Simulation summary

r²SCAN predicts that Ga2Rh3Fe (P-3m1) has a CIELAB lightness L* of 77, an a* of -1, a yellowness (b*) of -3 and a CIELAB chroma of 3.
r²SCAN predicts that ZnPd9Ti2 (P4/mmm) has a CIELAB lightness L* of 84, an a* of 4, a yellowness (b*) of 1 and a CIELAB chroma of 4.
r²SCAN gives Y3RhIn5 (P-62m) a CIELAB lightness L* of 76, an a* of 4, a yellowness (b*) of -1 and a CIELAB chroma of 4.
r²SCAN predicts that Ca2Pd2Pt (Immm) has a CIELAB lightness L* of 72, an a* of 0.00, a yellowness (b*) of -6 and a CIELAB chroma of 6.
r²SCAN gives CuZr3C (Cmcm) a CIELAB lightness L* of 74, an a* of 5, a yellowness (b*) of 13 and a CIELAB chroma of 14.
r²SCAN gives Ga2Ti6C (Fm-3m) a CIELAB lightness L* of 76, an a* of 4, a yellowness (b*) of -5 and a CIELAB chroma of 7.
r²SCAN gives RhNiAs (Pnma) a CIELAB lightness L* of 76, an a* of 0.00, a yellowness (b*) of 0.00 and a CIELAB chroma of 0.00.
r²SCAN predicts that Ga4ZnCu (I4/mcm) has a CIELAB lightness L* of 91, an a* of 0.00, a yellowness (b*) of -2 and a CIELAB chroma of 2.
r²SCAN gives AuGe2 (Pnnm) a CIELAB lightness L* of 82, an a* of 1, a yellowness (b*) of -5 and a CIELAB chroma of 5.
r²SCAN gives Sr2AuGe2 (C2/m) a CIELAB lightness L* of 70, an a* of -2, a yellowness (b*) of -5 and a CIELAB chroma of 6.
r²SCAN gives Ga10NiCoSc2 (P4/mmm) a CIELAB lightness L* of 80, an a* of 2, a yellowness (b*) of -3 and a CIELAB chroma of 4.
r²SCAN predicts that Zr3Cu4Sn4 (Immm) has a CIELAB lightness L* of 78, an a* of -3, a yellowness (b*) of 1 and a CIELAB chroma of 3.
r²SCAN predicts that Ru4ScB4 (I41/acd) has a CIELAB lightness L* of 80, an a* of 0.00, a yellowness (b*) of 2 and a CIELAB chroma of 2.
r²SCAN predicts that Pt8Y3La (P3m1) has a CIELAB lightness L* of 79, an a* of -1, a yellowness (b*) of 1 and a CIELAB chroma of 1.
r²SCAN gives Cr2W (Fd-3m) a CIELAB lightness L* of 83, an a* of -1, a yellowness (b*) of 1 and a CIELAB chroma of 2.
r²SCAN gives Pt8YSr3 (R3m) a CIELAB lightness L* of 81, an a* of -1, a yellowness (b*) of 6 and a CIELAB chroma of 6.
r²SCAN predicts that AgPd4Ni (P4/mmm) has a CIELAB lightness L* of 85, an a* of 0.00, a yellowness (b*) of 4 and a CIELAB chroma of 4.
r²SCAN gives In2Ag4La3 (C2/m) a CIELAB lightness L* of 80, an a* of 0.00, a yellowness (b*) of 11 and a CIELAB chroma of 11.
r²SCAN gives AlZn2Mg3 (Fd-3m) a CIELAB lightness L* of 92, an a* of 1, a yellowness (b*) of -1 and a CIELAB chroma of 1.
r²SCAN gives AlIrCoNb (F-43m) a CIELAB lightness L* of 76, an a* of 3, a yellowness (b*) of -5 and a CIELAB chroma of 6.
r²SCAN gives Y3P2Te (P-3m1) a CIELAB lightness L* of 57, an a* of 3, a yellowness (b*) of -9 and a CIELAB chroma of 9.
r²SCAN gives Ir2RhFe5 (I4/mmm) a CIELAB lightness L* of 78, an a* of -1, a yellowness (b*) of -1 and a CIELAB chroma of 1.
r²SCAN gives InZnPt (F-43m) a CIELAB lightness L* of 91, an a* of -2, a yellowness (b*) of 16 and a CIELAB chroma of 16.
r²SCAN predicts that ZnAg2MgSr2 (Ibam) has a CIELAB lightness L* of 88, an a* of -1, a yellowness (b*) of 0.00 and a CIELAB chroma of 1.